Computed values

LaH2Cl, neutral La vacancy in a sheet, 72-atom cell
functional: r2SCAN meta-GGA
net spin magnetic moment per cell: 1 Bohr magnetons
maximum local spin moment: 0.052 Bohr magnetons

Ca2Mg2CuP3 (P63/mmc), neutral P vacancy (7-fold site), 48-atom cell
functional: r2SCAN meta-GGA
net spin magnetic moment per cell: 1 Bohr magnetons
maximum local spin moment: 0.035 Bohr magnetons

BaH2SiP4O14 (P-1, No. 2), nitrogen at the oxygen position (NO) (site 5 of 7), 3.57% N
functional: r2SCAN meta-GGA
net spin magnetic moment per cell: 1 Bohr magnetons

Cs2NaScH6 (Fm-3m), neutral Na-on-Sc antisite, 40-atom cell
functional: SCAN
net spin magnetic moment per cell: 2 Bohr magnetons
maximum local spin moment: 0.090 Bohr magnetons

WMo2VTe8 (P-6m2, No. 187), antimony at the tungsten position (Sb_W), 1 in 4
functional: HSE06 hybrid DFT
remark: doubtful
net spin magnetic moment per cell: 5 Bohr magnetons

Ga5AlP2Sb4 (P3m1, No. 156), cadmium at the aluminum position (CdAl), 1 in 4
functional: SCAN+rVV10
remark: doubtful
net spin magnetic moment per cell: 0.922 Bohr magnetons

In5AlP5Sb (P3m1), Si substituting for P (site 2 of 5), 1 in 15
functional: r2SCAN meta-GGA
remark: doubtful: the moment doesn't fit the electron count, so bands are partly filled on this k-mesh
net spin magnetic moment per cell: 0.555 Bohr magnetons
maximum local spin moment: 0.052 Bohr magnetons

FeB2O4 (C2/c, No. 15), copper at the iron position (CuFe), 1 in 4
functional: r2SCAN+rVV10
remark: not the ground state
net spin magnetic moment per cell: 13 Bohr magnetons
maximum local spin moment: 3.747 Bohr magnetons

SnS2 (C2/m, No. 12), phosphorus at the sulfur position (PS), 1 in 24
functional: r2SCAN+rVV10
net spin magnetic moment per cell: 1 Bohr magnetons
maximum local spin moment: 0.548 Bohr magnetons

SrCu3O4 (P4/mmm, No. 123), neutral interstitial strontium (Sr_i), 32-atom cell
functional: HSE06 hybrid DFT
net spin magnetic moment per cell: 9.992 Bohr magnetons
maximum local spin moment: 0.734 Bohr magnetons

Pb3O4 (Pbam), Tl substituting for Pb (site 1 of 2), 16.7% Tl
functional: HSE06 hybrid DFT
remark: doubtful
net spin magnetic moment per cell: 0.000 Bohr magnetons
maximum local spin moment: 0.000 Bohr magnetons

SrRu2O6 (P-31m, No. 162), carbon at the oxygen position (CO), 16.7% C
functional: GGA-PBEsol
remark: doubtful
net spin magnetic moment per cell: 0.305 Bohr magnetons
maximum local spin moment: 0.074 Bohr magnetons